{"compound": "monoclinic Cd3Mn2ZnO6", "space_group": "Cm, monoclinic", "method": "PET-OMat-S (machine-learned potential)", "polycrystalline shear wave velocity [km s⁻¹]": 2.085, "Debye temperature derived from elastic moduli [K]": 283.0}
{"compound": "rhombohedral Bi2AlRuO6", "space_group": "R-3, rhombohedral", "method": "SevenNet-l3i5 (machine-learned potential)", "polycrystalline shear wave velocity [km s⁻¹]": 2.378, "Debye temperature derived from elastic moduli [K]": 347.0}
{"compound": "rhombohedral Ga4AlP2As3", "space_group": "R3m, rhombohedral", "method": "DFT-LDA", "polycrystalline shear wave velocity [km s⁻¹]": 3.219, "Debye temperature derived from elastic moduli [K]": 384.5}
{"compound": "rhombohedral In2AlGaS6", "space_group": "R3, rhombohedral", "method": "r²SCAN", "polycrystalline shear wave velocity [km s⁻¹]": 2.742, "Debye temperature derived from elastic moduli [K]": 338.2}
{"compound": "cubic AlIn3P4", "space_group": "P-43m, cubic", "method": "GGA-PBEsol", "polycrystalline shear wave velocity [km s⁻¹]": 2.865, "Debye temperature derived from elastic moduli [K]": 329.8}
{"compound": "NbVO5", "space_group": "Pmn21", "method": "GGA-PBE", "polycrystalline shear wave velocity [km s⁻¹]": 3.186, "Debye temperature derived from elastic moduli [K]": 445.5}
{"compound": "cubic Si4SnGe3", "space_group": "P-43m, cubic", "method": "GGA-PBEsol", "polycrystalline shear wave velocity [km s⁻¹]": 3.496, "Debye temperature derived from elastic moduli [K]": 407.5}
{"compound": "orthorhombic CdMgZn2Se2Te2", "space_group": "Cmm2, orthorhombic", "method": "PET-OMAD-S+D3(BJ) (machine-learned potential)", "polycrystalline shear wave velocity [km s⁻¹]": 1.817, "Debye temperature derived from elastic moduli [K]": 203.6}
{"compound": "monoclinic Ca12N4As3P", "space_group": "Pm, monoclinic", "method": "PET-MAD-S 1.6 (machine-learned potential)", "polycrystalline shear wave velocity [km s⁻¹]": 3.719, "Debye temperature derived from elastic moduli [K]": 442.8}
{"compound": "cubic Mg8SiGe3", "space_group": "Pm-3m, cubic", "method": "PET-OMat-S (machine-learned potential)", "polycrystalline shear wave velocity [km s⁻¹]": 3.799, "Debye temperature derived from elastic moduli [K]": 447.3}
{"compound": "orthorhombic MgZnCd2O4", "space_group": "Amm2, orthorhombic", "method": "SevenNet-l3i5 (machine-learned potential)", "polycrystalline shear wave velocity [km s⁻¹]": 2.301, "Debye temperature derived from elastic moduli [K]": 316.7}
{"compound": "Ca4Se3O", "space_group": "Pm-3m", "method": "GGA-PBEsol", "polycrystalline shear wave velocity [km s⁻¹]": 3.234, "Debye temperature derived from elastic moduli [K]": 374.9}